DFT results

PdSnS (Pca21)
functional: r2SCAN+rVV10
volume per atom: 19.3 Å^3/atom